Q: What does PBEsol give for CaGa2Te4 (space group Cccm, no. 66)?
A: The volume is 30 Å³/atom.